Computed values

PBEsol (partly with r2SCAN force constants) + T-matrix and Boltzmann transport gives arsenic at the oxygen position in α-Ga2O3 (orientationally averaged, 1×10²⁰ cm⁻³ defects in the +5 charge state, As displaced on relaxation into an interstitial–vacancy-like pair, without phonon–carrier scattering) (remark: the same calculation in r2SCAN missed its lab check on dopants that give free carriers; the defect's scattering is probably a little low) a reduction of the lattice thermal conductivity at 300 K of 45 % and an added thermal resistivity at 300 K of 53 m K/kW.
r2SCAN meta-GGA predicts that the hydrogen-vacancy pair (H(i)–V(Mo)) in 2H-MoS2 (2H polytype, at the measured lattice, charge -3, atom: S with 2 Mo at 2.35 to 2.36 Å, 2.5 Å from the defect) has a Bader charge of S (ground state) of -0.61 e and a change in the Bader charge of S (from the perfect crystal) of 0.01 e.
HSE06 (relaxed in HSE06) predicts that F_O in low-density a-InGaZnO4 (5.24 g/cm³) (on O site, pre-defect bond distances to Zn/In/In = 2.00/2.04/2.05 Å) (remark: a learned potential made the glass; not checked against measurements; one site in one model) has a Fermi level, counted upwards from the conduction band minimum, at which the ion takes two electrons and parts into a neutral O vacancy and a distant ion (charge +1) of 0.30 eV.
r2SCAN ΔSCF on r2SCAN+rVV10 geometries gives an Al atom (bonded to 3 C, and to O of the surface) of intact adsorbed Al2Me6 on hydroxylated α-Al2O3(0001), with 15.3 bridging OH per nm² (coverage 0.73 per nm²) (remark: not checked against measurements; partly dissociated, with a bond stretched by over 18%) a core-level Al 2p3/2 binding-energy shift (relative to Al bonded to 4 C in gaseous Al2Me6) of -1.77 eV, an initial-state part of the Al 2p3/2 shift (relative to Al bonded to 4 C in gaseous Al2Me6) of -0.98 eV and a final-state (screening) part of the Al 2p3/2 shift (relative to Al bonded to 4 C in gaseous Al2Me6) of -0.79 eV.
ωB97M-V/C-PCM//B3LYP-D4 gives the combined HF and H3O⁺ cleavage of the Si-O bond of Si(C2H5)(CH3)2-OSiH3, a cluster model of a silylated oxide or low-k film, in water (direct reaction with 1 M pre-associated etchant without forming an adduct, 3 extra explicit solvent waters) (remark: this method missed its lab check) a Gibbs energy barrier at 25 °C (largest rise from the reactants or any minimum reached first) of 81.2 kJ/mol and a log10 of the Eyring rate per bond in s⁻¹ (25 °C, 1 mol/L of preassociated etchant) of -1.4.
DD-PBE0 on HSE06 geometries predicts that tungsten at the gallium position in zinc blende GaAs (charge +1, spin 1, about Td symmetry, nucleus: As with 4 Ga at 2.45 to 2.46 Å, 6.18 Å from the atom with the most spin, mean of 12 alike) (remark: the isotropic part lacks core polarization) has an isotropic ⁷⁵As hyperfine coupling a of 3.36 MHz and an axial ⁷⁵As hyperfine coupling b (A∥ = a + 2b) of 0.44 MHz.
rev-vdW-DF2 gives the band of the bend of CH bonded to two C and two Mo (mixed with the bend of CH bonded to two C and Mo; C-C stretch of CH bonded to two C and Mo; the 3rd highest in wavenumber of 5 such; one mode per cell) at the reacting site after the step C5H5* → C5H4* + H* (earlier: Cp is adsorbed alone) on pristine Mo(110) slab (cell covering 1.1 square nanometres) (remark: not checked against measurements; the product may have lower forms) an infrared intensity (per cell, field normal to the surface) of 3.1 km/mol.
HSE06+D3(BJ) gives S substituting for O near the interface of amorphous Al2O3 on single-layer MoS2 (6.6 Å deep in the a-Al2O3 layer measured from interface 1, bonded to 3 Al) (remark: one site in one model; includes a wider rearrangement of the stack; this method missed its lab check) an effective correlation energy U (charge +1) of -1.74 eV.
LAK on r2SCAN geometries gives an H atom (neighbours In at 2.02 Å (which has 4 O), In at 2.04 Å (4 O), In at 2.33 Å (5 O); nearest O at 2.53 and 2.58 Å) at an O vacancy holding one H (charge +1; as H on metal; the missing O was bonded to 4 In; nearest metals In at 2.1 Å, In at 2.3 Å, In at 2.3 Å, In at 2.5 Å and In at 3.1 Å) in amorphous indium gallium zinc oxide with an atomic ratio of In:Ga:Zn = 3:1:1 (remark: such values missed their lab check, which had only other elements; a learned potential made the glass) a quadrupole coupling C_Q of ²H of -0.024 MHz and a field-gradient asymmetry η of 0.83.
r2SCAN ΔSCF gives an O atom (neighbours In at 2.04 Å (which has 5 O), In at 2.07 Å (5 O), In at 2.15 Å (6 O); 2.74 Å from the defect) at an O vacancy holding one H (charge -1; as H on metal; the missing O was bonded to 3 In and 1 Zn; nearest metals In at 2.1 Å, In at 2.1 Å, Zn at 2.2 Å, In at 2.6 Å and Zn at 3.7 Å) in amorphous In-Ga-Zn oxide (In:Ga:Zn = 10:1:1) (remark: not checked against measurements; a learned potential made the glass; it may ionize in a larger cell; metals trap two of the electrons, and in HSE06 such forms are almost never as stable as charge +1; without the cell's charged background, about 0.2 eV higher per unit of positive charge) a core-level O 1s binding-energy shift (relative to its element's mean in the defect-free film) of -0.27 eV.
harmonic transition-state theory on r2SCAN+rVV10//rev-vdW-DF2 gives Ni(C2H4)Cl(a) → NiCl(a) + C2H4(a) on the nickel (111) surface (remark: the same calculation in rev-vdW-DF2 missed its lab check on barriers) a log10 of the forward rate constant in s⁻¹ (200 °C) of 8.1, a log10 of the forward rate constant in s⁻¹ (300 °C) of 8.7, a log10 of the forward rate constant in s⁻¹ (400 °C) of 9.2 and a log10 of the backward rate constant in s⁻¹ (300 °C, per site at unit coverages) of 11.6.
HSE06-D3(BJ)//r2SCAN+rVV10 predicts that the reaction O-Sn(NMe2)(OH)2* + H2O → O-Sn(OH)3* + HNMe2 (co-reactant's ligand exchange; following O-H* + Sn(NMe2)4 → O-Sn(NMe2)3* + HNMe2 and then O-Sn(NMe2)3* + H2O → O-Sn(NMe2)2(OH)* + HNMe2 and then O-Sn(NMe2)2(OH)* + H2O → O-Sn(NMe2)(OH)2* + HNMe2; the grafted Sn is bonded to one O of the surface) on α-cristobalite SiO2(101) with 4.9 single silanols per nm² (1.63 nm² cell) (remark: r2SCAN+rVV10 missed its lab check on barriers) has an activation barrier (from the adsorbed state) of 0.26 eV, a transition-state energy (relative to the separated reactants) of -0.35 eV, a reverse barrier (from the adsorbed products) of 0.88 eV and an overall barrier (largest rise from any state to a later one, desorption included) of 1.21 eV.
ωB97M-V/SMD//B3LYP-D4 gives germanium–oxygen bond rupture by H2O2 in water, with the oxygen–oxygen bond preserved, for the GeF3–OSi(OH)3 cluster representing germanium silicate (with 3 extra explicit water molecules and 1 M etchant, via an associative route) (remark: this method missed its lab check) an electronic energy of the reactant complex relative to the separated reactants of -48.6 kJ/mol, an electronic energy of the first intermediate relative to the separated reactants (adduct) of -101.0 kJ/mol, an electronic energy of the second transition state relative to the separated reactants (Ge-O forms) of -79.9 kJ/mol, an electronic energy of the second intermediate relative to the separated reactants (adduct) of -108.5 kJ/mol, an electronic energy of the third transition state relative to the separated reactants (2 H transfers) of -77.1 kJ/mol and an electronic energy of the third intermediate relative to the separated reactants (adduct) of -96.2 kJ/mol.
harmonic transition-state theory on rev-vdW-DF2 gives the reaction SiCl2F* → SiCl2* + F* on Si/Ti-terminated C54-TiSi2(131) (axes a < b < c) (remark: this method missed its lab check on barriers; no saddle, as the path falls straight to the products; further bonds break past the saddle) a log10 of the forward rate constant in s⁻¹ (200 °C) of 10.7, a log10 of the forward rate constant in s⁻¹ (300 °C) of 11.1, a log10 of the forward rate constant in s⁻¹ (400 °C) of 11.3 and a log10 of the backward rate constant in s⁻¹ (300 °C, per site at unit coverages) of 3.9.
optB86b-vdW gives an antiparallel GaSe-type AlSe/PtSe2 heterobilayer (AlSe on top) in AbC/AccA stacking (atomic planes listed from the bottom, A/B/C for anions, layers strained to share one in-plane unit cell) (remark: not checked against measurements; sensitive to the choice of valence shells) an interlayer spacing between the facing atomic planes of 3.100 Å.
PBEsol ΔSCF on r2SCAN+rVV10 geometries predicts that a surface S atom (bonded to Ge, and to Al of the adsorbate; 0.1 Å below the adsorbate-free surface's top heavy atom) beside the adsorbed product of the step S-H* + AlMe3 → S-AlMe2* + CH4 on Ge(100)-(2×1), with one SH and one H on each dimer, and every SH on the same side of the row (coverage 0.78 per nm²) (remark: its lab check passed, but had no case like this; the product may have lower forms) has a core-level S 2p3/2 binding energy (from the vacuum level of the adsorbate-free surface, calibrated to one measured line) of 166.06 eV.